Calculated properties

compound, system, theory, A({100})/A_total from the Wulff construction [%]
CsCl-type VMn, face: (1 0 0), r2SCAN+rVV10, 24